Simulation summary

Crystal & Symmetry & Theory & Rise of the phonon-limited resistivity with temperature at 300 K in r2SCAN, with any correction for spin-orbit coupling [% per K] \\
\hline
tetragonal LiSe$_5$Sn$_4$ & I4/m, no. 87 & Ziman's formula (on r2SCAN's electron-phonon coupling, with PBEsol's spin-orbit correction) & 0.342 \\
Li2Pd3Au7 & Fmmm & Ziman's formula (on r2SCAN's electron-phonon coupling, with PBEsol's spin-orbit correction) & 0.350 \\
tetragonal In$_2$Pd$_8$Sb & P4/mmm, no. 123 & Ziman's formula (on r2SCAN's electron-phonon coupling, with PBEsol's spin-orbit correction) & 0.349 \\
NaIrO3 & Cmcm & Ziman's formula (on r2SCAN's electron-phonon coupling, with PBEsol's spin-orbit correction) & 0.482 \\
orthorhombic Ir$_3$Zn$_5$ & Cmmm, no. 65 & Ziman's formula (on r2SCAN's electron-phonon coupling, with PBEsol's spin-orbit correction) & 0.347 \\
monoclinic AsRh$_4$Sn$_3$ & Pm, no. 6 & Ziman's formula (on r2SCAN's electron-phonon coupling, with PBEsol's spin-orbit correction) & 0.349 \\
hexagonal CuHfSn & P6$_3$mc, no. 186 & Ziman's formula (on r2SCAN's electron-phonon coupling, with PBEsol's spin-orbit correction) & 0.349 \\
orthorhombic Cu$_2$SnTh$_2$ & Cmmm, no. 65 & Ziman's formula (on r2SCAN's electron-phonon coupling, with PBEsol's spin-orbit correction) & 0.344 \\